{"formula": "InGaZnO4 (amorphous, initially bare) after O → S substitution at 3.4 nm⁻²", "case": "1.16 nm² surface cell", "xc": "r2SCAN+rVV10", "remark": "from a provisional projection; one patch of a glass that a learned potential made", "initial mean ICOHP of intact In–O backbonds, surface In later bonded to 2 added S [eV]": -3.42, "post-modification mean ICOHP of surviving back bonds to O at surface In bonded to 2 added S [eV]": -3.43}
{"formula": "α-quartz SiO2(0001) with 9.7 geminal silanols per nm², after replacing 3.5 OH per nm² by Cl", "case": "1.44 nm² cell", "xc": "r2SCAN+rVV10", "remark": "from a provisional projection", "initial mean ICOHP of intact Si–O backbonds, surface Si later bonded to 1 added Cl [eV]": -8.92, "post-modification mean ICOHP of surviving back bonds to O at surface Si bonded to 1 added Cl [eV]": -8.86}